According to rev-vdW-DF2, N at the S position (site 4 of 4) in Ta₂CuS₄ in P3m1, No. 156 (1-in-16 replacement) has a near-Fermi-level density of states (DOS, window half-width ≈ 0.4 eV) of 0.416 states/eV per atom.